Simulation summary

We ran r²SCAN+rVV10 on the reaction Al-N + NH3 → Al-NH2 + H-N of one molecule with one Al-N bond in amorphous Al3O3N (at one 2.04 Å bond picked for a low transition state, with the attacked Al bonded to 1 O and 3 N, and the leaving N to 4 Al at angles of 107°, 110° and 112° to the bond, with the molecule beside it, before it reacts) (remark: a learned potential made the glass; other bonds change too) and found that its attacked-Al Bader charge is 2.42 e, its Bader charge on the leaving N atom is -2.35 e, its AIM charge on the nitrogen atom from the reactant molecule is -1.41 e and its partial charge (Bader) on the transferred H is 0.46 e.